{"formula": "rhombohedral Lu2AsBi", "sg": "#166", "xc": "optB86b-vdW", "E_f [eV atom⁻¹]": -1.08}
{"formula": "orthorhombic RuW2Ti", "sg": "#71", "xc": "SOGGA", "E_f [eV atom⁻¹]": -0.17}
{"formula": "monoclinic Bi4TeSe5", "sg": "#8", "xc": "PET-MAD-S 1.6+D3(BJ) (machine-learned potential)", "E_f [eV atom⁻¹]": -0.43}
{"formula": "tetragonal InZnZrHf", "sg": "#139", "xc": "OFR2", "E_f [eV atom⁻¹]": -0.27}
{"formula": "Sr2GeI6", "sg": "R-3m", "xc": "optB88-vdW", "E_f [eV atom⁻¹]": -1.88}
{"formula": "orthorhombic Al2GaNiRh2Ti3", "sg": "#38", "xc": "SevenNet-0 (machine-learned potential)", "E_f [eV atom⁻¹]": -0.77}
{"formula": "BaMg2AgSi", "sg": "I4mm", "xc": "WC", "E_f [eV atom⁻¹]": -0.36}
{"formula": "cubic V6GeSi", "sg": "#200", "xc": "rVV10", "remark": "doubtful: it includes the strain energy of another functional's geometry", "E_f [eV atom⁻¹]": -0.33}
{"formula": "β-lithium nitride", "xc": "r2SCAN meta-GGA", "E_f [eV atom⁻¹]": -0.49, "experiment": "Li3N (P6/mmm): formation enthalpy = -164 kJ/mol, or -0.425 eV/atom"}
{"formula": "2H-vanadium diselenide", "xc": "PET-OMat-S (machine-learned potential)", "remark": "doubtful: it includes the strain energy of another functional's geometry", "E_f [eV atom⁻¹]": -0.70}
{"formula": "monoclinic TiCu4Te3S", "sg": "#8", "xc": "HSE06 hybrid DFT", "E_f [eV atom⁻¹]": -0.51}
{"formula": "rhombohedral Zr3CN", "sg": "#148", "xc": "BLYP", "remark": "doubtful: it includes the strain energy of another functional's geometry", "E_f [eV atom⁻¹]": -1.04}